formula; symmetry; system; functional; remark; O vacancy migration barrier along the lowest-energy path (HSE06) [eV]
SrCu₃Sn₄O₁₂; Im3̄; -; a search for hops corrected in HSE06 (with a learned potential, which alone relaxed some or all structures); here with no correction for the supercell's size; 0.94
rutile hafnia; -; -; HSE06 (on a learned potential's structures, which DFT didn't relax again where its forces were small, with any size correction from that potential's own relaxations, and in HSE06's lattice); -; 1.11
monoclinic iron(III) niobate; P2/c; ion: O, by: vacancy, directions: 1; HSE06 (on a learned potential's structures, which DFT didn't relax again where its forces were small, with any size correction from that potential's own relaxations, and in HSE06's lattice); -; 1.00
Ca₃Al₂O₆ (tricalcium aluminate); I4/mmm; -; HSE06 (on a learned potential's structures, which DFT didn't relax again where its forces were small, with any size correction from that potential's own relaxations, and in HSE06's lattice); here with no correction for the supercell's size; 0.35
Ba₄Ti₃O₁₀; Fmm2; -; HSE06 (on a learned potential's structures, which DFT didn't relax again where its forces were small, with any size correction from that potential's own relaxations, and in HSE06's lattice); here with no correction for the supercell's size; 0.64